Within DFT-r2SCAN, CsOsF8 [No. 129] is found to have a highest phonon frequency of 660 cm-1, a mean phonon frequency of 310 cm-1, a Debye temperature of the mean phonon frequency of 594 K, a widest phonon gap of 116 cm-1, a zero point energy of 57.6 meV/atom and an isochoric specific heat at 298 K of 0.416 J/(g K).
Within r²SCAN+rVV10, Sr3GaP3 [Cmce] (at 600 K) is found to have a frequency below which heat is carried in 100 nm grains (50%) of 45 cm-1 and a frequency below which heat is carried in 100 nm grains (90%) of 100 cm-1.
Within DFT-r2SCAN, BaMg2(AsO4)2 [No. 148] (T = 600 K) is found to have a median speed (heat carriers along the best direction) of 2.0 km/s and a median lifetime (heat carriers along the best direction) of 1.3 ps.
CuInCr4S8 [No. 216] was studied in DFT-r2SCAN (remark: without LO-TO splitting), where its highest zone-center phonon equals 402 cm-1.
Within DFT-r2SCAN, scheelite-type GdVO4 (T = 300 K) is found to have a median free path (heat carriers) of 31 nm, a median speed (heat carriers) of 2.9 km/s and a median lifetime (heat carriers) of 9.0 ps.
CsSnSe3 [No. 2] (T = 300 K) was studied in r²SCAN+rVV10, where its median speed (heat carriers along the best direction) equals 1.2 km/s and its median lifetime (heat carriers along the best direction) equals 6.8 ps.
Within HSE06 with spin–orbit coupling, electrons in rock salt YBi is found to have a highest power factor over relaxation time (300 K) of 1.1 ×10¹⁰ W/(m K² s), a highest power factor over relaxation time (600 K) of 4.2 ×10¹⁰ W/(m K² s) and a highest power factor over relaxation time (900 K) of 9.4 ×10¹⁰ W/(m K² s).
Holes in chondrodite Mg5Si2O8F2 was studied in r²SCAN with spin–orbit coupling, where its Seebeck coefficient at 600 K (doping 1e+18 per cm³) equals 763 μV/K, its Seebeck coefficient at 600 K (doping 1e+19 per cm³) equals 564 μV/K, its Seebeck coefficient at 600 K (doping 1e+20 per cm³) equals 366 μV/K and its Seebeck coefficient at 600 K (doping 1e+21 per cm³) equals 168 μV/K.
Within DFT-r2SCAN, TaO(AsO4) [No. 85] (remark: without LO-TO splitting) is found to have a highest zone-center phonon of 990 cm-1.
Within PBEsol on HSE06 bands, electrons in InAl3N4 [Cm] is found to have a density of states mass of all valleys at 300 K of 0.26 m_e, an effective density of states at 300 K of 0.34 ×10¹⁹ per cm³, a modelled Seebeck coefficient at 1e18 per cm3 at 300 K of -290 μV/K, a modelled highest power factor at 300 K of 14 μW/(cm K²), an electronic permittivity of 4.60 and a static permittivity of 8.9.
Within r²SCAN and r²SCAN+rVV10, Ca5Sb3F [No. 140] is found to have an electronic permittivity of 9.35, an ionic permittivity of 11.7, a refractive index of 3.06, a birefringence of 0.279, a reflectance below the gap of 0.257 and an electronic polarisability of 43.3 Å³ per formula unit.
Within r²SCAN+rVV10, CrTeSe4 [No. 10] (T = 300 K) is found to have a cubic forces at classical thermal displacements percent of harmonic of 16, a four phonon percent of heat carrying phonons scattering of 5 and a tunnelling percent of conductivity of 1.